## CrS in C2/c
r2SCAN0 results
theoretical minimum direct band gap: 3.28 eV